| Formula | Symmetry | System | Method | Result | experiment |
|---|---|---|---|---|---|
| RePd3 | P-6m2 | - | r2SCAN+rVV10 | magnetic moment per atom 0.00 μB/atom | - |
| CuGa2AsSe2 | I-4m2 | temperature: 300 | HSE06 | lattice thermal conductivity along the c axis at room temperature (BTE, HSE06) 6.21 W/m·K | - |
| behierite (TaBO4) | - | - | r2SCAN | mass density 8.00 g/cm^3; formation energy with respect to competing phases -68 meV atom⁻¹; E_coh 7.18 eV/atom | density 7.86 g/cm³ (behierite) |
| GaSiO3 | P1 | - | r2SCAN | bulk elastic modulus 33 GPa | - |
| AgCd2GaS4 | Pmn2_1 | temperature: 500 | r2SCAN | phonon thermal conductivity along the c axis at 500 K from r2SCAN Boltzmann transport calculations 1.12 W/m·K | - |
| CaCu5-type LaNi5 | - | - | r2SCAN, quasi-harmonic to first order | mean linear thermal expansion coefficient at room temperature from r2SCAN 11.09 10⁻⁶/K; average linear thermal expansion coefficient from 300 to 1000 K calculated with r2SCAN 11.8 10⁻⁶/K; thermodynamic Gruneisen parameter γ_th at room temperature from the r2SCAN meta-GGA 1.67; isochoric temperature derivative of pressure at room temperature from r2SCAN 4.75 MPa/K | - |
| B20 MnSi | P213 | - | r2SCAN+rVV10 | magnetic moment per atom 1.01 μB/atom | saturation moment per atom 0.2 μB (B20, spontaneous moment per Mn; helimagnetic in zero field) |
| ScAl3N4 | Amm2 | - | r2SCAN | r2SCAN-BTE κ_l ∥ a at room temperature 117.52 W/m·K; phonon thermal conductivity along b at room temperature from r²SCAN Boltzmann transport calculations 71.95 W/m·K; phonon thermal conductivity along the c axis at room temperature from r2SCAN Boltzmann transport calculations 70.25 W/m·K; phonon mean free path at 50% cumulative lattice thermal conductivity at room temperature (BTE, r2SCAN) 88.2 nm; isotope-pure κ_ph at room temperature, averaged over directions (BTE, r2SCAN) 86.63 W/m·K; r2SCAN BTE 4ph share of heat-carrying phonon scattering at room temperature 2.0 % | - |
| wurtzite LaN | - | - | Boltzmann equation in r2SCAN+rVV10 | r2SCAN BTE coherent share of κ_lat at room temperature 0.35 %; max/min LTC anisotropy at room temperature (DFT-r2SCAN + BTE) 1.45; minimum principal component of κ_ph(300 K) from the BTE at the r²SCAN level 22.86 W/m·K; r2SCAN BTE mode-averaged phonon linewidth normalized by frequency at room temperature 1.56 %; average lattice thermal conductivity at room temperature from the Boltzmann transport equation with r2SCAN 26.32 W/m·K; mean phonon thermal conductivity κ_ph at room temperature and 20 nm grain size calculated using r2SCAN with van der Waals corrections 7.55 W/m·K | - |
| GeSiSe3 | P2_1/c | - | r2SCAN+D4 | minimum optical vibrational frequency 38 cm-1; highest zone-centre phonon wavenumber with the longitudinal-optical (LO) correction 456 cm-1; total width of the hyperbolic bands 128.1 cm-1; wavenumber of the lowest infrared-active vibration 47 cm-1 | - |
| Bi5Cu4S10 | C2/m | - | r2SCAN | mass density 6.43 g/cm^3; formation energy with respect to competing phases 7 meV atom⁻¹; E_coh 3.34 eV/atom; DOS(E_F) 0.38 per eV per atom | density 6.39 g/cm³ (single crystal, X-ray density, X-ray diffraction) |
| SrGe2 | I41/amd | - | r2SCAN | mass density 5.07 g/cm^3; formation energy with respect to competing phases 39 meV atom⁻¹; E_coh 3.72 eV/atom; DOS(E_F) 0.36 per eV per atom | - |